Crystal, Symmetry, Functional, Remark, Hole effective mass m_h* harmonically averaged over directions [m_0]
SnGe2O6, P-31m, r2SCAN, doubtful: two programs disagree under PBEsol, 2.496